{"compound": "tetragonal SrBi2Ta2O9", "method": "r2SCANh", "calculated min. direct gap [eV]": 3.97, "calculated band gap including spin-orbit coupling [eV]": 3.02, "theoretical density [g cm⁻³]": 9.00, "decomposition energy ΔEd (compound minus competing phases) [meV/atom]": 22, "experiment": "SrBi2Ta2O9 (Cmc21): band gap = 3.94 eV (photoconductivity), density = 8.801 g/cm³ (from XRD lattice parameters)"}
{"compound": "ZnFeRhO4", "space_group": "Imma", "method": "r2SCAN+U", "theoretical density [g cm⁻³]": 6.29, "decomposition energy ΔEd (compound minus competing phases) [meV/atom]": -3}
{"compound": "CuAu-I ordered InGaAs2", "space_group": "P-4m2", "method": "HSE06 hybrid DFT", "calculated min. direct gap [eV]": 0.62, "calculated band gap including spin-orbit coupling [eV]": 0.49, "theoretical density [g cm⁻³]": 5.42, "decomposition energy ΔEd (compound minus competing phases) [meV/atom]": 22, "experiment": "Ga0.5In0.5As (alloy, F-43m): band gap = 0.75 eV, band gap = 0.72 eV (polycrystal, 300 K, direct, n = 5e16 to 2.5e18 cm-3, photoconductivity)"}
{"compound": "Ti3CrAl2", "space_group": "P-3m1", "method": "r2SCAN meta-GGA", "theoretical density [g cm⁻³]": 4.54, "decomposition energy ΔEd (compound minus competing phases) [meV/atom]": 56, "cohesive energy of the solid [eV per atom]": 4.40, "N(EF) [per eV per atom]": 0.15}
{"compound": "TiCo7", "space_group": "Fm-3m", "method": "r2SCAN+DMFT at 600 K with a fixed double counting, paramagnetic, with an assumed rate for phonons", "remark": "with mostly assumed scattering", "ρ_DMFT(600 K) [μΩ·cm]": 27}
{"compound": "Mg4Te3Se", "space_group": "Pmm2", "system": "temperature: 600, bands: hse06, carriers: holes, doping: 19", "method": "perturbation theory (r2SCAN)", "ε∞ used in AMSET": 4.8}
{"compound": "AgGa5S8", "space_group": "P-4", "method": "HSE06 hybrid DFT", "remark": "without LO-TO splitting", "ω_max(Γ) [1/cm]": 404}
{"compound": "(103) ThCu2Si2 surface", "space_group": "I4/mmm", "method": "r2SCAN meta-GGA", "workfunction [eV]": 3.78}
{"compound": "Mg2ZnO3", "space_group": "Immm", "system": "carriers: electrons", "method": "PBEsol, with HSE06's band energies", "mobility of electrons along the most favourable axis, calculated with full matrix elements [cm2/V·s]": 250, "weighted electron mobility μ(m*_DOS/me)^(3/2) [cm2/V·s]": 43, "electron momentum relaxation time [fs]": 44, "thermopower magnitude at an electron density of 10¹⁸ cm⁻³ from the same model [μV/K]": 300, "acoustic phonon contribution to electron resistivity (to the nearest 5%) [%]": 0.00, "electron density-of-states effective mass (HSE06) [m₀]": 0.32}
{"compound": "Ga2AlAsSe3", "space_group": "P1", "system": "temperature: 300", "method": "r2SCAN meta-GGA", "lattice thermal conductivity along the most conductive direction at 300 K (BTE, r2SCAN) [W m-1 K-1]": 10.69, "r2SCAN-BTE orientationally averaged lattice thermal conductivity at 300 K in the isotopically pure limit [W m-1 K-1]": 9.95, "four-phonon contribution to the total scattering rate of heat-carrying phonons at 300 K (BTE, r2SCAN) [%]": 5.4, "phonon mean-free-path at a normalised accumulated thermal conductivity of 0.5 at 300 K (Peierls–Boltzmann equation, r²SCAN) [nm]": 110.8, "lattice thermal conductivity along the a axis at 300 K from the Boltzmann transport equation with r2SCAN [W m-1 K-1]": 9.35, "r2SCAN lattice thermal conductivity κL in the b direction at 300 K from the phonon Boltzmann equation [W m-1 K-1]": 9.22}
{"compound": "SrYScTe4", "space_group": "Pnma", "method": "r2SCAN with independent particles and HSE06's gap, where absorption reaches 1 per μm", "remark": "0.61 eV above the gap", "absorption onset (α = 1 μm⁻¹) [eV]": 1.89}
{"compound": "double perovskite La2MgSnO6", "method": "Boltzmann equation in r2SCAN", "coherence fraction κC/(κP + κC) at 300 K from r2SCAN BTE calculations [%]": 8.33, "κL anisotropy (max/min) at 300 K from the r²SCAN phonon BTE": 1.19, "minimum over directions of the lattice thermal conductivity κl at 300 K from r2SCAN Boltzmann transport [W m-1 K-1]": 4.21, "mean relative phonon linewidth at 300 K (BTE, r2SCAN) [%]": 2.46, "r²SCAN-calculated mean κph at 300 K [W m-1 K-1]": 4.66}
{"compound": "Zn3TeS2", "space_group": "Fdd2", "method": "strained cells' levels (r2SCAN, without spin-orbit coupling)", "CBM deformation potential E_def [eV]": 6.4}
{"compound": "CuFe2V3O12", "space_group": "P-1", "method": "time-dependent r2SCAN", "main EELS peak energy (TDDFT) [eV]": 23.2}
{"compound": "Mg3HfIr4", "space_group": "P4/mmm", "method": "phonons alone in r2SCAN, at 300 K", "r2SCAN electron mean free path at 300 K [nm]": 27.0}
{"compound": "rock-salt GeTe", "method": "r2SCAN+rVV10", "theoretical density [g cm⁻³]": 6.33, "cohesive energy of the solid [eV per atom]": 3.30, "experiment": "density = 6.16 g/cm³ (cubic, 298 K); GeTe (R3m): cohesive energy = 3.05 eV per atom (heats of formation)"}